Simulation summary

r2SCAN+rVV10 gives Cu₂BeSiTe₄ in #121 a density of 5.65 g/cm³, an energy above competing phases of 33 meV/atom and a cohesive energy of 3.54 eV/atom.
r2SCAN+rVV10 predicts that NiMnS2 in Pmma has a density of 4.83 g/cm³, an energy above competing phases of 25 meV/atom and a cohesive energy of 4.41 eV/atom.
r²SCAN predicts that the zirconium niobium silicide ZrNbSi₂ in #59 has a density of 6.07 g/cm³, an energy above competing phases of 98 meV/atom, a cohesive energy of 6.13 eV/atom and a states at Fermi level of 0.48 per eV per atom.
r²SCAN gives the yttrium iron cobalt boride Y₅Fe₄CoB₅ in #85 a density of 5.45 g/cm³, an energy above competing phases of 37 meV/atom, a cohesive energy of 5.32 eV/atom and a states at Fermi level of 0.57 per eV per atom.